Calculated properties

r2SCAN gives a Zn atom (bonded to 4 O; 3.07 Å from the defect) at an O vacancy holding one H (charge -1; as H on metal; the missing O was bonded to 2 In and 2 Zn; nearest metals Zn at 1.9 Å, In at 2.1 Å, In at 2.1 Å, Zn at 2.5 Å and In at 3.2 Å) in amorphous In-Ga-Zn-O (In:Ga:Zn = 5:1:6) (remark: not checked against measurements; a learned potential made the glass; it may ionize in a larger cell; metals trap two of the electrons, and in HSE06 such forms are almost never as stable as charge +1; without the cell's charged background, about 0.2 eV higher per unit of positive charge; with the core hole its sign may differ) a Zn 1s binding energy shift without final-state effects, relative to the Zn average in the defect-free film of -0.18 eV and an initial-state ΔBE(Zn 1s) vs. the same atom without the defect of -0.55 eV. r2SCAN gives an O atom (bonded to 1 In, 1 Ga and 1 Zn; 2.54 Å from the defect) at an O vacancy (charge +2; the missing O was bonded to 2 In and 1 Ga; nearest metals In at 2.2 Å, Ga at 2.3 Å, In at 2.4 Å, In at 3.3 Å and Ga at 3.6 Å) in InGaZnO4 (amorphous, low density, 5.53 g/cm³) (remark: such values missed their lab check; a learned potential made the glass) a ¹⁷O QCC (C_Q) of 4.02 MHz and an EFG asymmetry parameter η of 0.63. transition-state theory on ωB97M-V//r2SCAN+rVV10 gives the reaction OH* + OctPO3H2 → C8H18O3P* + H2O (OctPO3H2 = octylphosphonic acid) on methylated amorphous SiO2 as a model for SiOCH, with 2.8 Si–CH3 nm⁻² and 1.4 OH nm⁻² (2.90 nm² supercell, gas pressure 10 Pa) (remark: r2SCAN+rVV10 missed its lab check on sticking probabilities; one patch of a glass that a learned potential made; the slab may have a lower form) an Arrhenius activation energy for reaction from the adsorbed state (250 °C) of 0.76 eV, a log10(k/s⁻¹) from the adsorbed state at 250 °C of 4.3, a log10 of the back-reaction rate constant in s⁻¹ at 250 °C of 8.0 and a log10 of the fraction of impinging molecules that react at 250 °C of -2.8. PBEsol ΔSCF on r2SCAN+rVV10 geometries gives a surface Hf atom (bonded to H and 6 O; 0.8 Å below the adsorbate-free surface's top heavy atom) beside reacted SiH4 (split into SiH3 (on O) and H (on Hf)) on bare monoclinic HfO2(-111) (coverage 0.76 per nm²) (remark: its lab check passed, but had no case like this; its calibration, in a metal, may not carry over; other products may be lower; less sure for a transition metal in a compound) a Hf 4f7/2 BE (vs. E_vac of the adsorbate-free surface, one-point calibration to experiment) of 20.83 eV. r2SCAN-D4//ωB97X-D3(BJ) gives Br⁻ formation from gaseous AsF2Br by electron-induced ion-pair dissociation, leaving AsF2⁺ (remark: not checked against measurements) a thermochemical threshold at 0 K of 8.78 eV. rev-vdW-DF2//r2SCAN+rVV10 gives the reaction HfCl4 → HfCl3* + Cl* at a full inhibitor layer of thiophene (bound by thiophene → C4H4S*; 2.7 per nm²), less one molecule per cell, on bare (110) face of tungsten (cell footprint 1.48 nm²) (remark: not checked against measurements) a final-state energy with products adsorbed, relative to reactants at infinite separation of -1.88 eV. r2SCAN+rVV10 gives H2S on AlN(0001) where there are three F to every four outermost Al atoms (molecular adsorption, coverage 1.00 nm⁻²) (remark: the slab has an unscreened polarization field; a bond of the surface opens) a length of the shortest adsorbate-to-surface S-Al bond of 2.38 Å, a shortest H···F hydrogen-bond distance (adsorbate S-H donor) of 1.94 Å and a largest S-H bond length change upon adsorption of 0.018 Å. harmonic transition-state theory on optB88-vdW//rev-vdW-DF2 predicts that the reaction Si2H6* → 2 SiH3* on Si-terminated C54-TiSi2(111) precovered with 8.8 Si per nm² (1.36 nm² of surface per periodic cell) (remark: the same calculation in rev-vdW-DF2 missed its lab check on clean surfaces' barriers) has a lg(k_fwd/s⁻¹) at 200 °C of 1.6, a lg(k_fwd/s⁻¹) at 300 °C of 3.4, a lg(k_fwd/s⁻¹) at 400 °C of 4.7, a log10 kb (s⁻¹ per site, unit coverages) at 300 °C of -3.3 and a log₁₀ of the surface reaction probability per collision from the gas phase at 300 °C of -8.1.